First-principles data

PBEsol run on hydroxylated (101) face of α-cristobalite SiO₂ with 4.9 OH nm⁻² present as single silanols, band of the Si-O stretch of OH bonded to Si (mixed with the bend of OH bonded to Si; motion of the slab's own bonds; one mode per cell) at the reacting site before the step O-MoCl3(OH)* + H2O → O-MoCl2(OH)2* + HCl (earlier: MoCl5 binds at O-H and loses Cl as HCl, then H2O replaces the grafted group's Cl with OH, releasing HCl), 1.6 nm² supercell (remark: such values missed their lab check in r2SCAN+rVV10) finished: harmonic wavenumber = 910 1/cm
HSE06 run on nitrogen vacancy near the Si₃N₄/Si(111) interface, site in the amorphous Si₃N₄ film, 0.8 Å off interface 1, CN = 3 (Si) (remark: one site in one model; one charge is only metastable; this method missed its lab check) finished: trap energy E_T − E_V for the +1/-1 transition, with respect to the a-Si₃N₄ valence band = 2.66 eV, trap depth below the conduction band of amorphous Si₃N₄, +1/-1 transition = 1.79 eV
rev-vdW-DF2 run on diffusion of the interstitial N in bulk tetragonal MoSi2 (remark: the same calculation in r2SCAN missed its lab check) finished: migration activation energy = 1.03 eV
HISS run on HfZrO₄ (Pc, monoclinic), (Hᵢ–W_Hf) defect complex, total magnetic moment 1 μB for q = 0 and 2 μB for q = -1, metastable configuration at q = -1 finished: generalized coordinate change ΔQ, charge states 0/-1 = 4.61 amu^½ Å, peak atomic displacement for the 0/-1 charge-state pair = 0.60 angstrom
TASK run on oxygen vacancy (V_O) in the vicinity of the β-Ga₂O₃(2̄01)/amorphous SiO₂ interface, 1.0 Å on the β-Ga₂O₃ side of interface 1 (remark: one site in one model; shallow levels aren't counted) finished: favored defect charge state with the Fermi level at E_V of β-Ga₂O₃ = 2 e, favoured charge state q at E_F = E_CBM of β-Ga₂O₃ = 0.00 e
r2SCAN run on nitrogen on the oxygen site near the interface of a-HfO₂ on a-InGa₃Zn₂O₈, 1.5 Å into the amorphous InGa3Zn2O8 from interface 1, at a site bonded to 2 Ga + 1 Hf, Fermi level at the VBM of amorphous InGa3Zn2O8, against N2 molecules and O2 molecules (remark: one site in one model; includes a wider rearrangement of the stack; not converged with the cell's size; its depth differs with its charge; not checked against measurements) finished: ΔE_f, charge state +5 = -3.90 eV, ΔE_f, charge state +4 = -2.53 eV
r²SCAN+rVV10 with HSE06 band edges run on Ge₄Se₃S (P1̄, triclinic), Mnᵢ center, ordered alloy, under the most favorable growth conditions for the defect, Δμ_Mn = -1.8 eV relative to the elemental phase (remark: a lower state may be missing; not checked against measurements) finished: E_f(q = +2, E_F = E_VBM) = 1.05 eV, E_f(q = +1, E_F = E_VBM) = 1.72 eV, E_f(q = 0, E_F = E_VBM) = 2.64 eV, formation energy ΔE_f with the Fermi level at the center of the bandgap = 2.44 eV
PBEsol on HSE06 geometries run on α-quartz GeO2 (P3121), Al on Ge's site, charge 0, spin 1/2, about C1 symmetry, nucleus: Ge with 4 O at 1.71 to 1.75 Å, 3.48 Å from the atom with the most spin (remark: HSE06, which gave the structure, may spread the hole too far; the isotropic part lacks core polarization) finished: isotropic ⁷³Ge hyperfine constant = 2.10 MHz, anisotropic ⁷³Ge hyperfine coupling constant b (A∥ = a + 2b) = -0.06 MHz
rev-vdW-DF2 run on C at a subsurface interstitial site of Mo(100), 1.3 carbon atoms per nm², in the most stable of the sites lying 2.15 to 4.3 Å under the surface finished: maximum host-atom displacement = 0.50 angstrom, host-lattice distortion energy E_dist = 1.54 eV
r²SCAN+rVV10 run on freestanding (1̄11)-oriented monoclinic ZrO₂ (P21/c) thin film with a thickness of 6 cation layers, with 2 H2O taken up on each face, doped with 1 Si for Zr per 44 Å² cell, dopants in the outermost cation layer (remark: not checked against measurements; includes a lasting rearrangement of the host) finished: average ECN of Si = 4.0, mean distance from Si to its bonded neighbours = 1.625 angstrom, average q_Bader(Si) = 3.21 e, average change in the vectors between bonded atoms far from any dopant = 0.02 angstrom
ωB97M-V//ωB97X-D3(BJ) run on the gas-phase dissociative ionization e⁻ + P(NEtMe)2(OH) → P(NEtMe)2⁺ + OH + 2 e⁻ (remark: not checked against measurements) finished: E_th (thermochemical, 0 K) = 9.47 eV
LDA run on layered hexagonal (held flat) GaN with Ca on 18.8% of the cation sites and compensating vacancies on 6.25% of the N sites, stress-free, one quasi-random Ga39Ca9N45 cell (remark: not checked against measurements) finished: energy relative to the wurtzite phase = 280.6 meV per formula unit
HSE06 run on near-interfacial O_i defect in the SiO₂-on-4H-SiC(11̄00) structure, 0.0 Å into the 4H-SiC from interface 2, bonded to 2 Si at charge +1, bonded to 2 Si at charge -2 (remark: one site in one model; one charge is only metastable; its rebonding leaves an atom further out short of a bond; the defect moves or rebonds away from this site; its depth differs with its charge; this method missed its lab check; includes rebonding) finished: E_opt(-1 → 0) above E_V of 4H-SiC = 0.93 eV, relaxation energy after the vertical transition from charge -1 to 0 = 2.60 eV, offset ΔQ of the potential energy minima in the configuration coordinate diagram, 0/-1 = 5.2 amu^½ Å
transition-state theory on r²SCAN+rVV10 run on single Ni adatom at an A step (with a square microfacet) of Ag(111) (remark: this method missed its lab check on barriers; functionals disagree on its spin) finished: hop frequency per pathway for crossing the descending step at 25 °C = 21000 s⁻¹, hop frequency per pathway for crossing the descending step at 100 °C = 860000 s⁻¹, hop frequency per pathway for crossing the descending step at 250 °C = 6e+07 s⁻¹, hop frequency per pathway for crossing the descending step at 400 °C = 6.3e+08 s⁻¹
RPBE run on NbAl₃ (I4/mmm, tetragonal), D0_22, uniaxial-strain loading perpendicular to (110), no lateral relaxation finished: true stress σ at a tensile strain of 1.2% = 3.35 GPa, true stress σ at a tensile strain of 3% = 7.72 GPa, true stress σ at a tensile strain of 6% = 13.5 GPa, true stress σ at a tensile strain of 9% = 17.7 GPa, true stress σ at a tensile strain of 12% = 20.7 GPa, true stress σ at a tensile strain of 15% = 22.7 GPa
HSE06 run on alpha-Al₂O₃ (R3̄c, rhombohedral), (Zn_Al–La_Al) defect complex, charge 0, spin 1/2, about C1 symmetry, nucleus: Al with 6 O at 1.85 to 1.98 Å, 1.85 Å from the atom with the most spin finished: N↑ − N↓ in the atom's Voronoi cell = -0.006 electrons, PAW-sphere s spin population of the atom = -0.002 electrons, p-orbital spin population in the atom's PAW sphere = -0.003 electrons, N_d↑ − N_d↓ in the atom's PAW sphere = -0.001 electrons
G0W0@ωB97X-D3(BJ)//ωB97X-D3(BJ) run on gaseous YMe3, name: trimethylyttrium (remark: not checked against measurements) finished: IE of occupied level 1, numbered from the top with degenerate levels merged = 8.6 eV, IE of occupied level 2, numbered from the top with degenerate levels merged = 9.4 eV, IE of occupied level 3, numbered from the top with degenerate levels merged = 12.9 eV, IE of occupied level 4, numbered from the top with degenerate levels merged = 13.1 eV, IE of occupied level 5, numbered from the top with degenerate levels merged = 20.8 eV, IE of occupied level 6, numbered from the top with degenerate levels merged = 31.9 eV
TASK on r²SCAN geometries run on InGaZnO₄ (R3m) with [Nb_In] = 7.7×10²⁰ cm⁻³ (6.25% of all In sites), layered crystal, Ga and Zn never sharing a layer, neutral dopant supercell, cell not relaxed after doping (undoped r2SCAN lattice), 3m site, no spin-orbit (remark: not checked against measurements; another form is close in energy, and other methods may prefer it; the band is ill-defined, so it's taken as rigid; dopant states pin the Fermi level, so the carrier count is an estimate) finished: Fermi level relative to the conduction band minimum = 0.822 eV
PBEsol on HSE06 geometries run on wurtzite AlN (P6₃mc, hexagonal), (Li_Al–Ca_Al) defect complex, q = -2, S = 1/2, approximate Cs symmetry finished: integrated spin density summed over all Al sites = 0.02 electrons, integrated spin density summed over all Ca sites = 0.04 electrons, integrated spin density summed over all Li sites = 0.01 electrons, integrated spin density summed over all N sites = 0.94 electrons
r²SCAN on HSE06 geometries run on baddeleyite (ZrO₂), (Hf_Zr–F_O) defect complex, charge 0, spin 1/2, on the O site with 3 Zr at a mean 2.09 Å, about C1 symmetry, nucleus: Zr with 7 O at 2.09 to 2.28 Å, 3.37 Å from the atom with the most spin (remark: hardly checked against measurements for such a metal; the orbital term is left out, and may be large; the isotropic part lacks core polarization; in a test radical the isotropic part was over 25% off the all-electron value) finished: Zr-91 spin-dipolar hyperfine constant A_dip (A∥ = A_iso + 2A_dip) = -4.23 MHz
transition-state theory on r²SCAN+rVV10 run on amorphous-phase La₂Si₂O₇, reaction Si-O + CH3OH → Si-OCH3 + H-O of one molecule with one Si-O bond, attack on Si with 4 O ligands, at one bond of length 1.62 Å selected for a low TS, leaving O attached to 1 Si and 2 La at 85° and 125° relative to the bond (remark: not checked against measurements; a learned potential made the glass; other bonds change too; includes the molecule's move from another atom, where it may react more easily; rough, as the saddle's unstable mode wasn't resolved; no tunnelling or back reaction) finished: pre-exponential factor including the ZPE term at 25 °C (log10 of the value in s⁻¹) = 13.0, pre-exponential factor including the ZPE term at 400 °C (log10 of the value in s⁻¹) = 12.8, pre-exponential factor including the ZPE term at 900 °C (log10 of the value in s⁻¹) = 12.8
RPBE//rev-vdW-DF2 run on Al(CH2CHCH2)(N(CH3)2) adsorbed on Al-terminated Ni2Al3(10-11) (remark: the same calculation in rev-vdW-DF2 missed its lab check) finished: formation energy relative to Al(s), CH₄(g), NH₃(g) and H₂(g) = 4.25 eV
LC-ωPBE-D3(BJ)/SMD//B3LYP-D4 run on wet chemical oxidation of the Si-Si bond of SiH₂(SiH₃)-SiH₃ (Si cluster model) with aqueous H₂O₂, stepwise oxidation mechanism, 6 additional explicit waters, etchant concentration 1 mol/L (remark: this method missed its lab check) finished: complexation free energy at 25 °C (reactant complex minus separated reactants) = 28.0 kJ/mol, relative Gibbs energy of TS1 (Si-O formation, 25 °C, separated reactants taken as zero) = 94.9 kJ/mol, Gibbs free energy of the intermediate (bond intact) relative to the separated reactants at 25 °C = 93.8 kJ/mol, ΔG‡ of TS2 for Si–O formation with Si–Si cleavage, O–O cleavage and H transfer at 25 °C, measured from the separated reactants = 144.3 kJ/mol, ΔG_PC relative to isolated reactants (T = 25 °C) = -453.0 kJ/mol
LAK on r²SCAN geometries run on amorphous In-Ga-Zn-O (In:Ga:Zn = 1:4:1), Zn atom (bonded to 5 O; 3.00 Å from the defect) at interstitial H (charge +1; as a hydroxyl; nearest metals Ga at 2.4 Å, Ga at 2.4 Å, Ga at 2.8 Å, Zn at 3.0 Å and Ga at 3.1 Å) (remark: such values missed their lab check; a learned potential made the glass; the sign means little, as η is near 1) finished: ⁶⁷Zn NMR quadrupolar coupling parameter C_Q = -28.9 MHz
PBEsol on r²SCAN+rVV10 geometries run on a vacancy of O at the 180° domain wall on (010) in polar orthorhombic (Pca21) HfO2, with the tetragonal pattern kept and the polar layers in register, at +1% biaxial strain across the polar axis, charge +2, defect at (0.25, 0.75, 0.25) of the non-polar parent's cell, 3-fold O site, one defect per 53 Å² of wall (remark: not checked against measurements; the wall slides freely from some places; the wall is held partway through a step, so it depends on the defects' spacing; uncorrected for its images' field, which can attract the wall) finished: defect binding energy at the domain wall, where positive values favor binding = 0.516 eV
r2SCAN run on beta-Ga₂O₃, (Oᵢ–S_O) defect complex, charge 0, at a 3-fold site of O, Cs symmetry, atom: the defect's S, with 1 O and 3 Ga as neighbours finished: single-atom spring constant k_max along the stiffest direction with all other atoms clamped = 42.9 eV/Å², self-force constant along the middle principal axis with the rest of the lattice frozen = 20.9 eV/Å², smallest eigenvalue of the on-site force-constant matrix with all other atoms held fixed = 12.3 eV/Å²
r²SCAN+rVV10 run on shorted FeCAP made of (001)-oriented Pca21 ZrO₂ and (111)-oriented, titanium-terminated TiN electrodes, 8 cation planes thick, rock-salt TiN strained to fit the film, abrupt single-domain model, polarization counted from cubic fluorite, with 1/2 O removed and 1/2 N added for each outermost cation at its top interface (remark: not checked against measurements; a band edge is near the Fermi level in r2SCAN+rVV10, so carriers may spill into the film; electrons in the film probably pin an interface's barrier) finished: Φ_Bn(P↑) − Φ_Bn(P↓), averaged over both interfaces = -0.08 eV
TASK on r²SCAN geometries run on F-43m CdTe host with iodine incorporated at 3.12% of the tellurium lattice positions (4.5×10²⁰ cm⁻³), neutral dopants in a periodic supercell, lattice constants fixed at the undoped r2SCAN+rVV10 values, without SOC (remark: not checked against measurements) finished: host-core-aligned shift of the valence band maximum (VBM) with doping = -0.055 eV, spectral weight retained by the valence band edge = 97 %, I contribution to the valence band maximum = 0.7 %, change in CBM energy due to doping, with the host atom cores as reference = -0.065 eV, conduction-band-edge spectral weight after doping = 100 %, I share of the CB edge = 0.8 %
r²SCAN molecular dynamics run on fluorinated anatase TiO2(001), with 4.7 terminal F per nm², recoil ejection of O from the surface, T = 0 K, cell area A = 1.28 nm², outward recoil ⊥ surface, O bound to 2 substrate Ti atoms, height −0.91 Å relative to the topmost atom (remark: not checked against measurements) finished: estimated residual outward kinetic energy of O after escape, for a recoil energy of 10.52 eV = 0.28 eV, estimated residual outward kinetic energy of O after escape, for a recoil energy of 12.69 eV = 2.87 eV
harmonic transition-state theory on optB88-vdW//rev-vdW-DF2 run on reaction (Cp)* → cyclo[CCHCHCHCH]* + H* on Al-terminated RuAl(100) precovered with 3.7 I per nm², 1.07 nm² surface supercell (remark: the same calculation in rev-vdW-DF2 missed its lab check on clean surfaces' barriers) finished: base-10 logarithm of the forward reaction rate constant in s⁻¹ at 200 °C = -8.3, base-10 logarithm of the forward reaction rate constant in s⁻¹ at 300 °C = -4.6, base-10 logarithm of the forward reaction rate constant in s⁻¹ at 400 °C = -2.0, log10 of the backward rate constant in site⁻¹ s⁻¹ at 300 °C and unit coverages = 0.1
r2SCAN run on Si dangling bond (backed by three O) with added F near the interface of nitrided SiO2 on Si0.75Ge0.25(110) strained to Si, within non-crystalline SiO₂, 6.1 Å from interface no. 1 (remark: one site in one model; the site was built around H, so may be tight; a lower structure may be missing; not checked against measurements) finished: binding energy with respect to atomic F (positive = exothermic binding), q = 0 → 0 = 7.04 eV, E_bind(F) (relative to the isolated atom, ε_F at the VBM of Si₀.₇₅Ge₀.₂₅, positive if exothermic) = 7.04 eV, binding energy with respect to free atomic fluorine for a mid-gap Fermi level in Si₀.₇₅Ge₀.₂₅ (positive means favourable) = 7.04 eV, fluorine binding energy referenced to the isolated atom in the n-type limit (Fermi energy at the CBM of Si₀.₇₅Ge₀.₂₅, positive if favorable) = 7.04 eV
r²SCAN+rVV10 run on clean (111) surface of rhodium, band of the antisymmetric C-H stretch of CH2 bonded to C and Rh (one mode per cell) at the reacting site after the step ZnEt2 → ZnEt* + Et*, 1.0 nm² supercell (remark: not checked against measurements; the product may have lower forms) finished: IR intensity per cell with the field normal to the surface = 0.1 km/mol